Simulation summary

Na₂PaGeSe₄ (space group P2/m) was studied in r2SCAN+rVV10, where its E_coh equals 4.20 eV atom⁻¹ and its volumetric mass density equals 5.47 g cm⁻³. Cs₂LiNpCl₆ (space group Fm3̄m) was studied in r2SCAN+rVV10, where its E_coh equals 4.00 eV atom⁻¹ and its volumetric mass density equals 4.09 g cm⁻³. TlPu₃O₉ (space group Cmmm) was studied in r2SCAN, where its E_coh equals 5.33 eV atom⁻¹ and its volumetric mass density equals 7.97 g cm⁻³.